Simulation summary

| compound | space group | method | remark | result |
|---|---|---|---|---|
| Sc₂Ag₃Ga₂ | Cmmm | r²SCAN | metallic, and in good metals electrons carry most of the heat | bulk-to-shear modulus ratio 2.31; longitudinal sound velocity v_L 4.36 km/s; transverse acoustic velocity 2.29 km/s; mean sound velocity v_m 2.56 km/s; Debye temp. 290 K; κ_L,min 0.72 W/(m K) |
| MgNbNi₂ | P4/mmm | r²SCAN | - | reflectivity at 450 nm 49 %; reflectivity at 550 nm 52 %; reflectivity at 633 nm 60 %; reflectivity at 650 nm 62 % |
| BaCaMgAs₂ | Cmc2₁ | r2SCAN + SOC | - | spin-splitting energy ΔE (VB) 22 meV; spin-splitting parameter α of the valence band 0.31 eV Å; conduction-band spin splitting Δ_c 0.00 meV |
| C₉H₁₂N₂O₃S | P-1 | r2SCAN+rVV10 | - | electron effective mass at 6° from the b axis 3.7 m_e; effective mass of conduction electrons along a direction inclined 11° to the reciprocal lattice vector a* 11 m_e; effective electron mass at 7° to the ab-plane normal 28 m_e |